tetragonal Rb2NaHgF6 [I4/m] by r²SCAN shifted to the HSE06 gap => n(E ⊥ c) at 589 nm 1.51, refractive index n in the crystallographic c direction at λ = 589 nm 1.19